According to DFT-PBEsol, substitutional Rh on the Cu site (Rh_Cu) in 2H-copper(I) aluminate (space group P6_3/mmc) (25% Rh-doped) (remark: doubtful) has a M_tot per cell of 0.314 μB and a largest on-site spin moment of 0.250 μB.
According to DFT-PBEsol, PtPd2Al (space group I4/mcm) has a DOS within ~0.2 eV of E_F of 0.550 states/eV per atom, an arithmetic mean of the Voigt and Reuss shear moduli of 63.93 GPa, a Young's modulus E in the Hill approximation of 174.0 GPa, an elastic stiffness coefficient c11 of 330.9 GPa, an elastic stiffness coefficient c12 of 114.5 GPa and an elastic stiffness coefficient c13 of 175.1 GPa.
According to PBEsol+SOC, substitutional Pt on the Co site (Pt_Co) in orthorhombic LaCoIr intermetallic (space group Imma) (25% Pt-doped) has a DOS within ~0.4 eV of E_F of 0.998 states/eV per atom.
At the DFT-r2SCAN level, orthorhombic Zn7SSe6 (space group Imm2) shows a theoretical largest energy gap near the Fermi level of 1.913 eV and a theoretical energy gap between occupied and unoccupied states of 1.913 eV.